Computed values

Q: What does DD-PBE0 give for missing oxygen atom in amorphous In-Ge oxide with an In-to-Ge atomic ratio of 5:1 (Fermi energy at EC, chemical potential set by ½O2) (remark: a learned potential made the glass; not checked against measurements)?
A: The formation energy spread (1σ) over sites at charge +2 is 0.69 eV.

Task: estimate the HSE result for Sc on Mg's site next to Ti on Mg's site in MgO (space group Fm-3m) (in its lowest form at each charge) (remark: the pair may not be bound; not checked against measurements).
Answer: ε(+/2+) − Ev 4.33 eV, d(ET − EV)/dp, +2/+1 level -4 meV/GPa and pressure coefficient of EC − ε(+2/+1) 69 meV/GPa

Q: What does HSE06 ΔSCF give for an N atom (bonded to 1 H at 1.01 Å and 3 Ga at 1.95 to 1.97 Å; bonded to the added H; 6.2 Å into the GaN from the interface at the N face (000-1) of GaN) at interstitial H (charge +1; 5.2 Å into the GaN from the interface at the N face (000-1) of GaN) in a stack of Si3N4 on the polar planes of GaN (remark: atoms' shifts narrowly missed their lab check; one small model of the interface)?
A: The change in the same atom's N 1s binding energy on introducing the defect is 1.31 eV.

Q: What does GGA-PBEsol give for the band of the Ge-O stretch of OH bonded to Ge (4 modes per cell) at the reacting site before the step O-H* + HfCl4 → O-HfCl3* + HCl on 2×1-reconstructed (100) face of germanium with each row consisting of identically oriented OH–Ge–Ge–H dimers (simulation cell of 1.3 nm²) (remark: not checked against measurements)?
A: The surface-normal component of the infrared intensity per cell is 93 km/mol.